First-principles data

rigid-ion Morse (force field) gives cubic tribarium silicate (Ba3SiO5) [P-43m, No. 215] a longitudinal speed of sound in a polycrystal of 4.438 km/s, a transverse speed of sound in a polycrystal of 2.428 km/s and an elastic Debye temperature of 302.3 K. PBEsol+DMFT predicts that tetragonal AuPdSn [P4/nmm, No. 129] (lattice fixed to that of AuInSn) has a largest lasting moment of a d shell in the paramagnet of 0.019 μB, a largest instantaneous moment of a d shell of 0.650 μB and a mass enhancement of the quasiparticles of 1.011. r²SCAN predicts that Si7C [P-4m2] (-0.5% biaxial strain in the (001) plane) has a lattice constant a of 3.631 Å, a lattice constant c of 10.46 Å, a density of 2.511 g/cm³, a mean distance to the nearest neighbour of 2.212 Å, a shortest distance from Si to its first shell of neighbours of 2.069 Å and a longest distance from Si to its first shell of neighbours of 2.304 Å. r²SCAN predicts that monoclinic Ag2GeS3 [Cc, No. 9] ((010) in-plane biaxial strain of +1%) has an energy relative to the unstrained cell of 1.023 meV/atom and a mean in-plane stress, positive in tension of 0.736 GPa. GFN1-xTB (tight binding) gives Si5CGe4 [I-4m2] a shear modulus (Hill average) of 46.08 GPa, a Young's modulus (Hill average) of 119.0 GPa, an elastic constant C11 of 170.1 GPa, an elastic constant C12 of 47.92 GPa and an elastic constant C13 of 69.71 GPa. vdW-DF-cx predicts that Nb2TiMo2 [I4/mmm] has a density of states within about 0.2 eV of the Fermi level of 1.223 states/eV per atom. GGA-PBEsol predicts that orthorhombic BaCaMgTe3 [Cmcm, No. 63] ((100) in-plane biaxial strain of +1.5%) (remark: without LO-TO splitting) has a highest zone-center phonon of 275 cm-1. SevenNet-0 (machine-learned potential) predicts that monoclinic K2Cd2OSe2 [C2/m, No. 12] ((010) in-plane biaxial strain of -1.5%) (remark: without LO-TO splitting) has a highest zone-center phonon of 495 cm-1.